{"formula": "wurtzite GaN", "sg": "P63mc", "case": "Cr on Ga's site, charge -1, spin 2, about C3v symmetry, nucleus: Cr with 4 N at 2.02 to 2.10 Å, part of the defect and with the most spin", "xc": "r2SCAN on HSE06 geometries", "integrated spin magnetization in the atom's Voronoi volume [electrons]": 3.539}
{"formula": "otherwise bare anatase TiO2(001) slab carrying 1.6 adsorbed HCl per nm²", "case": "cell area 1.28 nm²", "xc": "r2SCAN+rVV10", "remark": "a rebuilt layer, which a real surface needn't reach; the starting surface has a lower form", "average Bader charge on added H atoms coordinated to 1 O [e]": 0.63, "average H–O bond length of added H bonded to 1 O [Å]": 0.980}
{"formula": "hydroxylated α-Al2O3(0001) (15.3 bridging OH/nm²)", "case": "band of the bend of OH bonded to Mo (mixed with the Mo-O stretch of O bonded to Al and Mo; one mode per cell) at the reacting site after the step O-MoF5* + H2O → O-MoF4(OH)* + HF (earlier: MoF6 binds at O-H and loses F as HF), simulation cell of 1.4 nm²", "xc": "GGA-PBEsol", "remark": "not checked against measurements; the product may have lower forms", "IR band intensity per simulation cell (electric field along the surface normal) [km/mol]": 0.5}
{"formula": "reaction SiH2Cl2* → SiH2Cl* + Cl* on Ru/Si-terminated CsCl-type RuSi(110) with 3.1 PF3 per nm² preadsorbed", "case": "A = 0.97 nm²", "xc": "RPBE//rev-vdW-DF2", "remark": "it may split as it lands; the barrier may be too high, as the path starts above the reactants' lowest state", "activation energy from the adsorbed reactant [eV]": 1.00}
{"formula": "an O dangling bond (backed by two Hf) with added H near the interface of amorphous HfO2 on monolayer MoS2", "case": "1.5 Å into the amorphous HfO2 from interface 2", "xc": "r2SCAN+rVV10", "remark": "one site in one model; a lower structure may be missing; not checked against measurements", "binding energy of H relative to a free H atom (positive if bound), charge state 0 before and after binding [eV]": 4.94, "Eb relative to an isolated H atom (positive if bound), EF at the valence-band maximum of monolayer MoS2 [eV]": 4.94, "binding energy relative to a free H atom, positive if bound, Fermi level at the gap center of 1L MoS2 [eV]": 4.29, "E_bind (free H atom reference, >0 = bound), EF = E_CBM of single-layer MoS2 [eV]": 3.43}
{"formula": "monoclinic HfO2", "case": "La-Cu pair (La_Hf–Cu_i), spin magnetic moments of 0 and 1 μB in charge states +2 and +1, respectively, metastable in charge state +1", "xc": "r²SCAN", "remark": "such values missed their lab check", "lattice relaxation energy in charge state +2, starting from the relaxed structure of charge state +1 [eV]": 0.82, "Huang–Rhys factor on the q = +2 potential energy surface, starting from the q = +1 structure": 18, "accepting-mode phonon energy ħΩ for charge state +2, along the +2/+1 configuration coordinate [meV]": 37, "lattice relaxation energy in charge state +1, starting from the relaxed structure of charge state +2 [eV]": 0.97, "Huang–Rhys factor on the q = +1 potential energy surface, starting from the q = +2 structure": 22, "accepting-mode phonon energy ħΩ for charge state +1, along the +2/+1 configuration coordinate [meV]": 37}
{"formula": "a-SiO2 with 4.1 surface OH sites per nm²", "case": "band of the O-H stretch of hydrogen-bonded OH bonded to Si (the lower in wavenumber of 2 such; one mode per cell) at the reacting site before the step O-H* + SiMe3(OMe) → O-SiMe2(OMe)* + CH4, simulation cell of 1.5 nm²", "xc": "r2SCAN+rVV10", "remark": "such values missed their lab check in r2SCAN+rVV10; one small patch, and a learned potential made the glass; rough for a hydrogen-bonded group", "0→1 transition wavenumber (Morse oscillator estimate) [cm^-1]": 3273}
{"formula": "amorphous In-Ga oxide (In:Ga = 1:5)", "case": "Ga atom (bonded to 4 O; to 5 O without the defect; 3.43 Å from the defect) at an O vacancy (charge +2; the missing O was bonded to 1 In and 2 Ga; nearest metals Ga at 2.4 Å, Ga at 2.6 Å, In at 2.6 Å, In at 3.0 Å and Ga at 3.1 Å)", "xc": "LAK on r2SCAN geometries", "remark": "such values missed their lab check; a learned potential made the glass; includes a lasting rearrangement of the glass", "gallium-71 quadrupolar coupling C_Q [MHz]": -9.2}
{"formula": "Si–O bond cleavage in SiF3-OSiH3 (a cluster model of SiO2) by F⁻ in aqueous solution", "case": "6 added explicit waters, c(etchant) = 1 mol/L, along the associative path", "xc": "LC-ωPBE-D3(BJ)/SMD//B3LYP-D4", "remark": "this method missed its lab check; the change with temperature is unreliable", "per-bond log10 TST rate (rate in s⁻¹) for 1 M etchant at T = 80 °C": 7.8}
{"formula": "bare Si(001)-2×1", "case": "band of the bend of GeH bonded to three Si (2 modes per cell) at the reacting site after the step H2O(g) → OH* + H* (at neighbouring atoms of two dimers in one row (bare Ge and bare Ge)), simulation cell of 2.4 nm²", "xc": "GGA-PBEsol", "remark": "not checked against measurements; the product may have lower forms", "IR band intensity per simulation cell (electric field along the surface normal) [km/mol]": 0.0}
{"formula": "amorphous phase of In-Ga-Zn-O with 1:3:6 cation stoichiometry", "case": "O atom (bonded to 1 Ga and 2 Zn; 3.37 Å from the defect) at an O vacancy holding one H (charge +1; as H on metal; the missing O was bonded to 1 Ga and 3 Zn; nearest metals Ga at 1.7 Å, Zn at 2.0 Å, Zn at 2.1 Å, Zn at 2.6 Å and Zn at 3.4 Å)", "xc": "r²SCAN", "remark": "not checked against measurements; a learned potential made the glass; without the cell's charged background, about 0.2 eV higher per unit of positive charge; with the core hole its sign may differ", "initial-state chemical shift of the O 1s binding energy from its mean in the defect-free film [eV]": -0.23, "initial-state O 1s core-level binding energy shift relative to the same atom in the defect-free structure [eV]": -0.01}
{"formula": "amorphous In-Ga-Zn oxide (In:Ga:Zn = 1:4:1)", "case": "In atom (bonded to 6 O; 4.00 Å from the defect) at an O vacancy holding two H (charge +2; as one H on metal and a hydroxyl; the missing O was bonded to 2 Ga and 1 Zn; nearest metals Ga at 1.8 Å, Ga at 1.9 Å, Zn at 2.6 Å, Ga at 2.9 Å and Ga at 3.7 Å)", "xc": "r²SCAN", "remark": "not checked against measurements; a learned potential made the glass; without the cell's charged background, about 0.2 eV higher per unit of positive charge; with the core hole its sign may differ", "initial-state chemical shift of the In 1s binding energy from its mean in the defect-free film [eV]": 0.76, "initial-state In 1s core-level binding energy shift relative to the same atom in the defect-free structure [eV]": 0.43}